DFT results

(100)-oriented NiZrGe surface (Pnma), 6.5 Å film by DFT-LDA → N(E) within ~0.2 eV of EF 0.742 states/eV per atom
ZnPtTi4, (101)-oriented film, about 9 Å thick, with Nb for the outermost Ti by hybrid DFT (HSE06) → N(E) within ~0.2 eV of EF 0.624 states/eV per atom
(100)-oriented Ni2SrSb2 surface (P4/nmm), 6.7 Å film by DFT-LDA → N(E) within ~0.2 eV of EF 0.808 states/eV per atom
(10-10)-oriented ZrSc2O surface (P63/mmc), 8.2 Å film by DFT-LDA → N(E) within ~0.2 eV of EF 1.172 states/eV per atom
AlPtFeHf (F-43m) by DFT-LDA → N(E) within ~0.2 eV of EF 0.422 states/eV per atom, mean carrier speed at the Fermi energy 3.880 10⁵ m/s, electron spin polarization in an energy window around EF 64.70 %, maximum site-projected spin moment 0.951 Bohr magnetons
Pd4Fe (I4/m) by OFR2 → N(E) within ~0.2 eV of EF 0.994 states/eV per atom, electron spin polarization in an energy window around EF -57.24 %, maximum site-projected spin moment 3.302 Bohr magnetons
FePt2Ni2 (R3m), (11-20) surface, 8.0 Å film by DFT (PBEsol) → N(E) within ~0.2 eV of EF 1.331 states/eV per atom, electron spin polarization in an energy window around EF -62.23 %, maximum site-projected spin moment 3.050 Bohr magnetons
SrMg2Rh (Cmcm) by r²SCAN+SOC → N(E) within ~0.2 eV of EF 0.473 states/eV per atom
Ti2IrRh (Cmcm), (001) surface, 4.3 Å film by DFT (PBEsol) → N(E) within ~0.2 eV of EF 0.960 states/eV per atom
Hf2TaS3Se3 (R3) by DFT-LDA → N(E) within ~0.2 eV of EF 0.402 states/eV per atom
(110)-oriented Al2ScLa surface (P4/mmm), 10.0 Å film by MGGAC → N(E) within ~0.2 eV of EF 0.571 states/eV per atom
(100)-oriented ordered Ta0.5Nb1.5C surface (Pmn21), 7.7 Å film by DFT (r2SCAN) → N(E) within ~0.2 eV of EF 0.608 states/eV per atom
(10-10)-oriented In5Sr surface (P6/mmm), 13.4 Å film by DFT (PBEsol) → N(E) within ~0.2 eV of EF 0.627 states/eV per atom
TaMoSi2C4 (P3m1), (11-20) surface, 6.3 Å film by DFT (r2SCAN) → N(E) within ~0.2 eV of EF 0.233 states/eV per atom
Ba2Pt6AlP (R-3m), (11-20) surface, 6.5 Å film by hybrid DFT (HSE06) → N(E) within ~0.2 eV of EF 0.516 states/eV per atom
NiInSb (F-43m) by DFT (r2SCAN) → N(E) within ~0.2 eV of EF 0.338 states/eV per atom, mean carrier speed at the Fermi energy 7.575 10⁵ m/s